Simulation summary

Q: What does TASK give for CdSc₄P₄S (#160)?
A: The directional harmonic mean hole mass ⟨1/mh*⟩⁻¹ is 2.652 m0.

Task: estimate the PBEsol result for MoAu₂ (#15).
Answer: average volume per atom 16.2 Å³/atom